Calculations on Ga1 In1 S2 (space group P3m1) with PET-OMat-S+D3(BJ) (machine-learned potential) yield a lowest optical phonon at the zone centre (negative if imaginary) of 18.48 cm⁻¹.
With PBE+D3(BJ), we obtain for t-Te (-0.75% isotropic strain within the (0001) plane) a lowest optical phonon at the zone centre (negative if imaginary) of 80.21 cm⁻¹.
With PBEsol, we obtain for Hg2 S1 Se1 (space group P3m1) (lattice fixed to that of Cd2SSe) a lowest optical phonon at the zone centre (negative if imaginary) of 15.69 cm⁻¹.
Calculations on Ru4SnSi3 (space group R3) with PET-OMAD-S (machine-learned potential) yield a lowest optical phonon at the zone centre (negative if imaginary) of 130.9 cm⁻¹.
With r2SCAN, we obtain for Ga3 P1 Sb2 (space group I-4m2) (lattice fixed to that of In3PSb2) a lowest optical phonon at the zone centre (negative if imaginary) of 60.90 cm⁻¹.
With LDA, we obtain for rhombohedral Sb2Se3 a lowest optical phonon at the zone centre (negative if imaginary) of 57.55 cm⁻¹.
Calculations on a sheet of PbI2 (+1% biaxial strain in its plane) with TPSS yield a lowest optical phonon at the zone centre (negative if imaginary) of 56.05 cm⁻¹.
With PBEsol, we obtain for Mg2 S1 Se1 (space group P3m1) a lowest optical phonon at the zone centre (negative if imaginary) of 69.00 cm⁻¹ and a mean electronic relative permittivity of 4.434.